HSE gives Ca2YAgSe4 [P2/m] a mean distance from Ca to its 6 nearest neighbours of 2.957 Å.